Computed values

We ran r2SCAN on the tetragonal SrAl4(101) surface (space group I4/mmm) (a half-occupied layer of Sr termination above Al) and found that its outward displacement of the outermost Sr atoms relative to the slab centre is -0.28 Å.